Computed values

a-InGaZnO4, O atom (bonded to 2 In, 1 Ga and 1 Zn; 3.66 Å from the defect) at interstitial H (charge -1; as H on metal; nearest metals Zn at 1.6 Å, In at 1.9 Å, Zn at 2.6 Å, Ga at 3.0 Å and In at 3.3 Å) by LAK on r2SCAN geometries (remark: such values missed their lab check; a learned potential made the glass; usually not the lowest form at this charge; the sign means little, as η is near 1) -> ¹⁷O quadrupolar coupling constant C_Q 2.46 MHz